CaRh4As2 [P42/mnm]
functional: r²SCAN
E_form: -0.7 eV atom⁻¹

Ti6ZnSe2 [P-62m]
functional: r²SCAN
E_form: -0.6 eV atom⁻¹

Sc2HfRu3Ge3 [Amm2]
functional: r²SCAN
E_form: -0.8 eV atom⁻¹

La5RuSi2 [Pbam]
functional: r²SCAN
E_form: -0.6 eV atom⁻¹

Ca3NiAl3Sn2 [P-62m]
functional: r²SCAN
E_form: -0.5 eV atom⁻¹

Cs2LiAgCl4 [P4mm]
functional: r2SCAN+rVV10
E_form: -1.9 eV atom⁻¹

PrBe13 [Fm-3c]
functional: r²SCAN
E_form: -0.2 eV atom⁻¹

HoCrO4F [C2/m]
functional: r²SCAN
E_form: -2.9 eV atom⁻¹

CaSbF5 [Cc]
functional: r²SCAN
E_form: -3.2 eV atom⁻¹

Hf3Cu2Al3 [Cmcm]
functional: r²SCAN
E_form: -0.4 eV atom⁻¹

Nb12Ga3Sn [Pmmm]
functional: r²SCAN
E_form: -0.2 eV atom⁻¹

Cd2TcI8 [C2/m]
functional: r2SCAN+rVV10
E_form: -0.4 eV atom⁻¹